Relaxed structures from a DFT study of these cases:
- an O vacancy with added H near the interface of amorphous HfO2 on amorphous Al2O3
- an O vacancy near the interface of amorphous HfO2 on amorphous Al2O3

They can include metastable forms and reference structures, such as a clean host or a free molecule. Learned potentials proposed many of the starting structures, and made any amorphous part.

A periodic cell (Al52Hf40O157, charge +2), relaxed in r2SCAN:
249
Lattice="11 0 0 0 11 0 0 0 23.3476" pbc="T T T"
Al 3.331 7.156 0.028
O 0.771 4.491 0.136
Hf 0.081 6.53 0.246
Hf 1.219 9.466 0.313
Hf 4.71 2.259 0.439
O 9.686 3.076 0.5
O 3.789 5.442 0.532
O 2.458 0.132 0.569
O 7.116 7.229 0.644
Hf 8.187 1.831 0.796
Hf 4.512 9.988 1.019
O 10.068 8.207 1.134
Hf 8.077 8.919 1.053
O 1.798 7.599 1.181
O 4.424 7.83 1.353
O 8.603 10.967 1.462
O 7.508 4.954 1.577
O 0.975 1.893 1.659
Hf 5.408 5.789 1.803
O 6.332 9.801 1.779
O 5.093 3.723 1.942
O 4.442 1.096 2.019
O 10.209 5.61 2.009
Hf 0.058 3.717 2.104
O 0.913 9.851 2.334
O 7.098 1.764 2.64
Hf 2.338 0.684 2.743
O 3.49 9.898 2.814
O 1.71 4.372 2.88
Hf 2.921 7.964 3.103
Hf 10.685 8.339 3.116
O 8.457 9.019 3.14
Hf 8.475 5.257 3.312
O 3.965 6.279 3.337
Hf 7.398 10.871 3.32
O 9.556 3.463 3.526
O 6.623 6.447 3.479
O 1.199 7.168 3.62
Hf 5.284 2.582 3.652
O 3.439 1.833 4.089
O 9.445 6.967 4.152
O 7.096 3.984 4.34
O 1.235 0.823 4.417
Hf 2.598 5.062 4.439
O 8.939 0.519 4.481
O 4.514 4.206 4.532
Hf 7.474 7.946 4.698
O 6.338 9.739 4.678
Hf 8.378 2.484 5.024
O 10.784 9.134 4.956
O 6.436 1.581 5.198
O 3.159 8.211 5.252
Hf 10.743 0.085 5.46
O 1.835 3.497 5.471
Hf 5.783 5.548 5.471
O 7.811 6.063 5.7
O 5.753 7.564 5.819
O 1.35 6.061 5.859
O 4.153 0.253 6.03
Hf 2.591 1.612 6.038
Hf 4.68 9.324 6.01
O 10.249 2.029 6.13
Hf 10.425 7.217 6.086
O 10.093 5.135 6.177
O 8.578 8.636 6.199
O 3.898 5.616 6.562
O 1.39 0.024 6.82
O 4.268 2.784 6.783
O 8.159 3.178 6.896
Hf 0.747 4.242 6.979
Hf 5.607 1.3 7.236
Hf 2.619 7.137 7.157
O 0.845 8.212 7.284
O 6.318 5.016 7.386
O 9.876 10.642 7.412
Hf 8.397 5.111 7.463
O 7.677 0.851 7.626
Hf 7.907 9.856 7.591
O 5.863 10.126 7.615
O 1.631 2.502 7.782
O 9.491 6.956 7.877
O 3.683 8.755 7.855
Hf 9.439 1.779 8.031
Hf 4.632 4.235 8.177
O 10.204 3.798 8.347
O 1.669 5.539 8.302
Hf 0.639 9.962 8.363
O 3.866 0.877 8.58
O 5.861 2.695 8.87
O 10.997 0.865 9.352
O 4.199 5.946 9.38
O 8.379 9.267 9.379
Hf 4.298 10.086 9.448
Hf 2.189 1.741 9.596
O 3.31 3.528 9.591
O 8.408 5.397 9.569
O 2.105 10.415 9.72
O 8.891 2.264 9.947
Hf 9.428 7.381 9.865
O 0.022 8.671 9.91
O 5.763 8.557 9.991
Hf 2.335 5.301 10.192
Hf 9.785 4.084 10.277
O 5.895 0.1 10.352
O 2.304 7.343 10.358
O 0.964 3.79 10.463
Hf 5.466 2.192 10.838
Hf 4.45 7.345 10.85
O 10.538 6.018 10.944
Hf 7.214 9.707 11.055
O 3.644 1.432 11.178
Hf 10.177 0.963 11.286
O 3.662 9.205 11.272
Hf 1.534 9.021 11.384
O 5.179 3.963 11.544
O 8.317 7.836 11.468
O 1.226 1.515 11.623
O 8.306 0.283 11.748
O 10.143 2.97 12.019
O 10.945 10.192 12.062
Al 0.919 3.269 12.195
O 3.377 5.87 12.163
O 5.899 6.661 12.165
O 6.488 1.942 12.642
Al 2.732 1.222 12.71
Al 10.696 6.214 12.695
Al 5.14 5.171 12.765
Al 7.398 7.3 12.909
O 0.97 7.501 12.857
O 6.858 9.121 12.98
O 0.798 4.875 13.064
O 2.1 10.436 13.203
Al 8.087 1.314 13.305
O 2.271 2.934 13.349
O 8.96 5.992 13.304
Al 2.458 6.671 13.54
O 4.215 0.645 13.642
O 9.869 0.867 13.589
Al 0.313 10.709 13.839
O 6.55 4.526 13.877
O 3.484 8.109 13.964
Al 5.635 1.513 14.144
O 8.62 2.832 14.244
Al 8.266 4.54 14.177
Al 3.576 9.989 14.235
O 4.525 5.67 14.448
O 7.036 0.454 14.559
Al 1.589 4.093 14.678
O 6.791 7.269 14.714
Al 6.823 9.692 14.653
O 0.881 1.205 14.881
Al 10.237 2.153 14.89
Al 4.877 7.462 14.957
O 2.045 5.834 15.076
O 5.151 9.422 15.222
O 10.773 9.664 15.167
O 10.855 3.851 15.288
Al 5.491 4.462 15.301
O 5.281 2.675 15.487
O 8.19 9.177 15.658
O 3.101 10.789 15.771
O 8.417 5.198 15.851
Al 8.185 7.344 15.936
Al 2.213 1.327 16.028
O 2.43 3.181 15.987
O 9.983 7.077 16.099
O 9.643 1.23 16.282
Al 10.281 5.197 16.431
Al 0.069 8.463 16.448
Al 9.307 10.421 16.362
O 4.287 7.209 16.615
Al 2.354 6.264 16.815
O 5.896 4.874 16.972
Al 4.314 10.261 17.024
O 1.636 7.924 17.122
Al 5.567 2.279 17.266
O 0.76 5.519 17.338
O 7.283 2.841 17.425
Al 7.679 4.678 17.426
O 5.396 0.593 17.512
O 7.356 7.109 17.497
Al 8.577 1.665 17.589
O 10.365 9.678 17.603
O 8.05 10.995 17.631
O 2.556 1.519 17.732
Al 2.576 3.354 17.783
Al 5.589 7.528 17.781
O 9.605 4.4 17.94
O 3.218 5.128 17.916
O 5.496 9.237 17.945
O 2.946 10.048 18.205
O 4.448 3.109 18.443
Al 4.915 4.922 18.516
Al 6.762 10.313 18.611
Al 2.101 8.636 18.688
O 1.179 3.509 18.915
Al 0.207 5.025 19.013
O 9.198 2.059 19.162
O 7.655 5.135 19.152
O 5.313 6.548 19.184
Al 10.691 10.357 19.217
Al 2.691 0.488 19.257
Al 8.003 7.014 19.295
O 7.583 8.897 19.45
O 0.857 0.623 19.512
O 9.719 6.945 19.512
Al 8.853 3.841 19.631
O 0.685 8.985 19.681
O 3.069 7.905 19.939
O 1.126 6.252 19.96
O 6.707 0.435 20.096
Al 0.986 2.285 20.183
O 2.742 1.976 20.293
O 5.362 4.416 20.301
Al 3.974 3.183 20.428
O 9.462 10.76 20.387
Al 8.283 1.258 20.529
O 10.316 4.237 20.544
Al 0.014 7.556 20.465
O 3.79 10.638 20.532
Al 2.701 6.301 20.787
O 7.861 3.027 20.878
Al 5.746 6.096 20.995
O 7.266 7.025 21.014
O 2.985 4.52 21.13
Al 3.992 8.882 21.139
Al 7.253 8.774 21.169
Al 5.295 0.292 21.267
O 5.074 2.229 21.452
O 5.666 9.384 21.544
Al 6.401 3.481 21.652
O 4.337 6.963 21.724
O 0.488 2.394 21.902
Al 9.578 10.621 22.131
O 0.116 8.088 22.18
O 8.511 1.004 22.311
Al 10.41 3.861 22.338
O 6.423 5.098 22.417
O 1.959 6.337 22.441
O 8.408 9.305 22.42
O 9.475 5.544 22.714
O 3.135 8.963 22.78
Al 2.529 4.549 22.911
O 0.125 10.95 22.873
O 5.179 0.365 23.052
O 2.84 2.778 23.24
Al 1.362 1.52 23.269
O 6.638 2.713 23.306
Al 7.811 5.727 23.321

A periodic cell (Al52Hf40O157), relaxed in r2SCAN:
249
Lattice="11 0 0 0 11 0 0 0 23.3476" pbc="T T T"
Al 3.328 7.168 0.04
O 0.774 4.529 0.163
Hf 0.07 6.571 0.234
Hf 1.196 9.515 0.363
O 2.432 0.181 0.54
Hf 4.715 2.318 0.462
O 9.69 3.107 0.539
O 3.774 5.462 0.55
O 7.124 7.267 0.646
Hf 8.186 1.863 0.814
Hf 4.54 10.004 0.976
O 10.08 8.246 1.144
Hf 8.094 8.952 1.099
O 1.717 7.611 1.246
O 4.437 7.823 1.349
O 8.595 10.992 1.452
O 7.525 4.996 1.605
O 1.001 1.952 1.685
Hf 5.421 5.826 1.832
O 6.329 9.817 1.817
O 4.437 1.143 2.016
O 5.104 3.764 1.967
O 10.263 5.698 2.047
Hf 0.107 3.786 2.152
O 0.891 9.878 2.369
O 7.093 1.778 2.625
Hf 2.357 0.713 2.744
O 3.454 9.926 2.658
O 1.699 4.402 3.047
Hf 2.987 7.984 3.118
Hf 10.777 8.235 3.113
O 8.494 9.045 3.161
Hf 8.486 5.289 3.368
O 4.017 6.284 3.384
Hf 7.392 10.893 3.365
O 9.576 3.499 3.526
O 6.649 6.505 3.475
Hf 5.305 2.615 3.678
O 1.298 7.102 3.807
O 3.475 1.821 4.111
O 9.517 6.987 4.182
O 7.096 3.972 4.31
O 8.998 0.519 4.442
O 1.275 0.831 4.432
O 4.513 4.224 4.582
Hf 2.616 5.144 4.605
Hf 7.575 7.979 4.741
O 6.416 9.752 4.752
Hf 8.426 2.472 5.004
O 3.317 8.487 4.999
O 10.869 9.09 4.955
O 6.492 1.544 5.138
Hf 10.782 0.054 5.449
Hf 5.816 5.595 5.422
O 1.912 3.523 5.589
O 7.882 6.013 5.588
O 5.872 7.578 5.887
Hf 2.64 1.57 6.05
O 4.21 0.219 6.066
O 10.301 1.997 6.117
O 10.239 5.121 6.121
Hf 10.697 7.181 6.088
Hf 4.717 9.268 6.09
O 1.496 6.066 6.2
O 8.639 8.628 6.254
O 3.988 5.72 6.607
O 4.323 2.724 6.734
O 8.239 3.194 6.839
O 1.437 10.96 6.806
Hf 5.67 1.263 7.244
Hf 0.81 4.171 7.152
O 6.41 4.936 7.249
Hf 8.519 5.128 7.363
O 1.036 8.19 7.404
O 9.938 10.635 7.404
O 7.762 0.875 7.512
Hf 7.961 9.883 7.589
O 5.931 10.163 7.702
O 1.646 2.384 7.822
O 9.697 6.93 7.837
Hf 2.667 6.956 7.798
O 3.806 8.686 7.94
Hf 9.495 1.835 8.031
Hf 4.725 4.22 8.037
O 10.153 3.834 8.416
Hf 0.66 9.955 8.356
O 2.062 5.089 8.474
O 3.928 0.852 8.599
O 6.003 2.672 8.827
O 0.002 0.871 9.371
O 8.241 5.555 9.394
O 4.539 5.801 9.411
O 8.437 9.294 9.377
O 3.67 3.249 9.524
Hf 4.316 10.115 9.495
Hf 2.177 1.704 9.668
O 2.099 10.417 9.726
Hf 9.4 7.327 9.835
O 8.799 2.18 9.936
O 0.074 8.588 9.924
O 2.506 7.108 9.973
O 5.809 8.622 10.003
O 5.868 0.151 10.427
Hf 9.201 4.094 10.484
Hf 2.869 4.935 10.455
O 1.443 3.578 10.552
Hf 5.316 2.241 10.749
Hf 4.545 7.353 10.781
O 10.341 5.876 10.938
Hf 7.247 9.729 11.061
O 3.593 1.31 11.224
O 3.58 9.093 11.249
Hf 10.16 0.98 11.269
O 8.287 7.862 11.426
Hf 1.454 9.013 11.385
O 4.622 4.009 11.645
O 8.276 0.315 11.749
O 1.174 1.417 11.728
O 10.227 2.977 11.881
O 10.914 10.159 12.059
Al 0.943 3.246 12.197
O 3.369 6.083 12.219
O 5.905 6.659 12.154
O 6.345 2.007 12.588
Al 10.614 6.17 12.666
O 0.931 7.472 12.745
Al 2.68 1.194 12.771
Al 5.055 5.237 12.826
Al 7.418 7.313 12.928
O 6.855 9.135 12.973
O 0.767 4.863 13.053
Al 8.115 4.338 13.153
O 2.055 10.413 13.247
Al 8.003 1.325 13.255
O 2.244 2.921 13.396
O 8.915 6.16 13.371
O 9.834 0.896 13.552
Al 2.392 6.758 13.576
O 4.147 0.659 13.718
O 6.474 4.549 13.761
Al 0.269 10.748 13.843
Al 5.572 1.56 14.13
O 8.541 2.865 14.102
O 3.405 8.156 14.076
Al 3.515 10.01 14.31
O 6.965 0.468 14.498
O 4.523 5.71 14.525
Al 1.525 4.106 14.69
O 6.702 7.34 14.735
Al 6.782 9.684 14.659
Al 10.132 2.212 14.846
O 0.811 1.231 14.9
Al 4.832 7.494 15.02
O 1.992 5.864 15.072
O 10.733 9.701 15.166
O 10.8 3.86 15.293
Al 5.613 4.525 15.289
O 5.106 9.479 15.274
O 5.301 2.742 15.479
O 8.152 9.192 15.66
O 3.017 10.812 15.827
Al 8.144 7.259 15.935
O 2.375 3.207 16.008
O 8.342 5.351 15.986
Al 2.134 1.359 16.055
O 9.971 7.139 16.116
O 9.53 1.27 16.231
Al 9.245 10.447 16.347
Al 10.163 5.226 16.398
Al 0.021 8.514 16.459
O 4.245 7.275 16.677
Al 2.268 6.286 16.821
O 5.861 4.9 17.004
Al 4.277 10.317 17.05
O 1.587 7.958 17.139
Al 5.525 2.348 17.257
O 0.686 5.533 17.315
O 5.331 0.668 17.504
O 7.243 2.873 17.475
Al 7.647 4.7 17.453
O 7.293 7.242 17.542
O 8.003 0.025 17.645
Al 8.534 1.694 17.595
O 10.338 9.761 17.603
O 2.491 1.554 17.761
Al 2.535 3.39 17.792
Al 5.549 7.606 17.825
O 3.155 5.176 17.929
O 9.603 4.375 17.983
O 5.436 9.313 18.026
O 2.909 10.088 18.243
O 4.39 3.16 18.454
Al 4.858 4.981 18.509
Al 2.068 8.669 18.696
Al 6.748 10.34 18.652
O 1.164 3.549 18.945
Al 0.163 5.044 18.992
O 9.179 2.06 19.169
O 7.648 5.187 19.168
O 5.259 6.592 19.209
Al 10.659 10.404 19.228
Al 2.652 0.527 19.284
Al 7.968 7.068 19.294
O 9.682 6.988 19.52
O 7.558 8.954 19.509
O 0.825 0.662 19.56
Al 8.838 3.864 19.633
O 0.645 9.021 19.677
O 1.087 6.274 19.962
O 3.021 7.948 19.968
O 6.675 0.47 20.119
Al 0.961 2.333 20.212
O 2.719 2.011 20.322
O 5.341 4.453 20.303
Al 3.952 3.223 20.425
O 9.434 10.783 20.41
Al 8.261 1.285 20.538
Al 10.982 7.59 20.462
O 10.296 4.24 20.573
O 3.762 10.671 20.569
Al 2.665 6.335 20.789
O 7.827 3.052 20.863
Al 5.722 6.126 20.999
O 7.233 7.059 21.023
O 2.963 4.559 21.137
Al 7.219 8.8 21.219
Al 3.958 8.913 21.164
Al 5.268 0.343 21.284
O 5.052 2.274 21.457
O 5.629 9.414 21.608
Al 6.384 3.518 21.654
O 4.314 6.992 21.735
O 0.482 2.427 21.936
O 0.089 8.113 22.175
Al 9.549 10.651 22.155
O 8.5 1.049 22.317
Al 10.395 3.885 22.374
O 6.406 5.132 22.428
O 1.948 6.378 22.456
O 8.384 9.338 22.45
O 9.46 5.56 22.737
O 3.107 8.972 22.817
Al 2.523 4.582 22.92
O 0.09 10.97 22.905
O 5.197 0.43 23.063
Al 1.364 1.568 23.291
O 2.842 2.821 23.253
O 6.642 2.758 23.308
Al 7.798 5.754 23.343

A periodic cell (Al52Hf40O157, charge +2), relaxed in HSE06:
249
Lattice="11 0 0 0 11 0 0 0 23.3476" pbc="T T T"
Al 3.328 7.159 0.023
O 0.767 4.495 0.136
Hf 0.073 6.53 0.248
Hf 1.212 9.472 0.304
Hf 4.705 2.257 0.429
O 9.683 3.068 0.497
O 3.79 5.445 0.524
O 2.446 0.138 0.558
O 7.122 7.229 0.632
Hf 8.179 1.828 0.782
Hf 8.068 8.92 1.037
Hf 4.505 9.992 1.014
O 10.057 8.203 1.131
O 1.793 7.607 1.172
O 4.416 7.829 1.353
O 8.592 10.968 1.454
O 7.487 4.959 1.574
O 0.976 1.897 1.659
Hf 5.391 5.783 1.811
O 6.328 9.803 1.769
O 5.08 3.716 1.941
O 4.427 1.089 2.006
O 10.193 5.599 2
Hf 0.052 3.719 2.102
O 0.894 9.867 2.315
O 7.084 1.756 2.623
Hf 2.339 0.688 2.736
O 3.47 9.893 2.796
O 1.692 4.373 2.895
Hf 2.906 7.96 3.091
Hf 10.662 8.379 3.113
O 8.448 9.021 3.126
Hf 8.47 5.26 3.3
O 3.94 6.27 3.322
Hf 7.404 10.87 3.311
O 9.552 3.471 3.524
O 6.617 6.442 3.485
O 1.172 7.217 3.613
Hf 5.294 2.58 3.651
O 3.449 1.835 4.087
O 9.437 6.976 4.143
O 7.105 3.983 4.338
O 1.253 0.816 4.421
Hf 2.618 5.029 4.442
O 8.947 0.529 4.464
O 4.537 4.21 4.533
Hf 7.478 7.945 4.694
O 6.345 9.736 4.668
Hf 8.385 2.485 5.026
O 10.765 9.148 4.959
O 6.45 1.585 5.195
O 3.179 8.212 5.245
Hf 10.75 0.096 5.461
O 1.844 3.487 5.487
Hf 5.804 5.545 5.484
O 7.825 6.062 5.701
O 1.377 6.053 5.839
O 5.767 7.564 5.819
O 4.168 0.254 6.04
Hf 2.604 1.608 6.04
Hf 4.7 9.326 6.009
O 10.246 2.02 6.127
Hf 10.422 7.231 6.082
O 10.12 5.158 6.202
O 8.573 8.639 6.198
O 3.923 5.616 6.573
O 1.391 0.028 6.821
O 4.284 2.781 6.793
O 8.184 3.183 6.898
Hf 0.773 4.252 6.995
Hf 2.63 7.148 7.114
Hf 5.615 1.299 7.247
O 0.852 8.21 7.273
O 6.338 5.009 7.391
O 9.883 10.644 7.412
Hf 8.419 5.117 7.466
O 7.688 0.852 7.632
Hf 7.922 9.859 7.597
O 5.88 10.125 7.61
O 1.643 2.499 7.786
O 3.699 8.748 7.845
O 9.487 6.976 7.878
Hf 9.452 1.785 8.033
Hf 4.651 4.235 8.188
O 1.708 5.549 8.297
O 10.225 3.798 8.35
Hf 0.644 9.961 8.364
O 3.884 0.87 8.591
O 5.867 2.694 8.884
O 0.008 0.853 9.354
O 4.235 5.927 9.421
O 8.383 9.266 9.386
Hf 4.308 10.075 9.45
Hf 2.206 1.733 9.597
O 3.319 3.521 9.588
O 8.437 5.399 9.564
O 2.116 10.406 9.714
Hf 9.431 7.381 9.871
O 0.035 8.669 9.912
O 8.925 2.267 9.951
O 5.764 8.56 10.003
Hf 2.366 5.301 10.193
Hf 9.811 4.088 10.283
O 5.897 0.095 10.36
O 2.324 7.334 10.379
O 0.978 3.813 10.479
Hf 5.466 2.185 10.85
Hf 4.459 7.344 10.873
O 10.527 6.022 10.963
Hf 7.221 9.705 11.062
O 3.644 1.431 11.187
Hf 10.19 0.967 11.293
O 3.663 9.205 11.272
Hf 1.542 9.017 11.387
O 8.314 7.834 11.469
O 1.236 1.521 11.616
O 5.18 3.948 11.572
O 8.317 0.284 11.749
O 10.158 2.973 12.019
O 10.962 10.195 12.072
Al 0.927 3.272 12.202
O 3.389 5.867 12.175
O 5.909 6.658 12.179
O 6.494 1.933 12.649
Al 2.732 1.222 12.718
Al 10.704 6.21 12.708
Al 5.152 5.168 12.776
Al 7.408 7.299 12.918
O 0.979 7.494 12.864
O 6.874 9.117 12.984
O 0.803 4.873 13.078
O 2.107 10.443 13.216
Al 8.091 1.31 13.306
O 8.969 5.996 13.32
O 2.259 2.923 13.364
Al 2.465 6.664 13.549
O 4.218 0.65 13.649
O 9.878 0.872 13.586
Al 0.317 10.711 13.848
O 6.561 4.53 13.888
O 3.488 8.107 13.966
Al 5.643 1.508 14.15
O 8.627 2.833 14.235
Al 8.275 4.542 14.187
Al 3.583 9.994 14.243
O 4.535 5.668 14.454
O 7.041 0.447 14.556
Al 1.582 4.089 14.688
O 6.798 7.277 14.72
Al 6.827 9.684 14.655
O 0.874 1.2 14.897
Al 10.236 2.152 14.892
Al 4.879 7.463 14.959
O 2.05 5.828 15.082
O 5.153 9.421 15.213
O 10.769 9.665 15.172
O 10.849 3.851 15.296
Al 5.501 4.462 15.305
O 5.29 2.676 15.488
O 8.191 9.178 15.666
O 3.111 10.798 15.777
O 8.42 5.196 15.861
Al 8.186 7.348 15.943
Al 2.212 1.329 16.032
O 2.424 3.177 15.993
O 9.979 7.08 16.109
O 9.629 1.23 16.277
Al 10.275 5.197 16.44
Al 9.306 10.424 16.363
Al 0.062 8.466 16.454
O 4.295 7.21 16.614
Al 2.344 6.261 16.819
O 5.895 4.869 16.976
Al 4.311 10.274 17.036
O 1.629 7.923 17.126
Al 5.566 2.287 17.267
O 0.752 5.521 17.343
O 7.281 2.845 17.428
Al 7.675 4.682 17.432
O 5.395 0.601 17.518
O 7.353 7.104 17.499
Al 8.568 1.666 17.587
O 10.368 9.69 17.603
O 8.046 10.998 17.63
O 2.55 1.519 17.735
Al 2.574 3.353 17.787
Al 5.59 7.533 17.781
O 9.604 4.404 17.949
O 3.211 5.128 17.913
O 5.494 9.243 17.938
O 2.939 10.05 18.208
O 4.44 3.115 18.438
Al 4.905 4.927 18.51
Al 6.759 10.316 18.607
Al 2.094 8.638 18.69
O 1.178 3.511 18.918
Al 0.203 5.024 19.019
O 9.191 2.058 19.156
O 7.654 5.135 19.155
O 5.305 6.549 19.178
Al 10.691 10.364 19.217
Al 2.684 0.492 19.258
Al 8 7.012 19.296
O 7.576 8.899 19.439
O 0.856 0.627 19.52
O 9.713 6.945 19.522
Al 8.85 3.838 19.628
O 0.675 8.986 19.679
O 3.056 7.91 19.944
O 1.12 6.252 19.964
O 6.701 0.431 20.095
Al 0.988 2.29 20.185
O 2.742 1.981 20.287
O 5.352 4.42 20.294
Al 3.967 3.192 20.427
O 9.457 10.764 20.38
Al 8.276 1.257 20.519
O 10.312 4.227 20.546
Al 0.01 7.557 20.466
O 3.782 10.64 20.53
Al 2.696 6.307 20.791
O 7.851 3.021 20.866
Al 5.741 6.098 20.986
O 7.252 7.035 21.002
O 2.981 4.527 21.13
Al 3.985 8.885 21.137
Al 7.243 8.782 21.154
Al 5.287 0.291 21.26
O 5.066 2.236 21.449
O 5.658 9.388 21.531
Al 6.397 3.482 21.641
O 4.33 6.965 21.716
O 0.492 2.397 21.903
Al 9.57 10.625 22.122
O 0.113 8.082 22.18
O 8.507 1.006 22.3
Al 10.408 3.86 22.341
O 6.43 5.098 22.396
O 1.955 6.337 22.443
O 8.397 9.313 22.406
O 9.471 5.537 22.716
O 3.136 8.967 22.78
Al 2.525 4.555 22.907
O 0.114 10.947 22.865
O 5.168 0.367 23.042
O 2.838 2.786 23.238
Al 1.359 1.53 23.271
O 6.63 2.714 23.296
Al 7.805 5.722 23.32
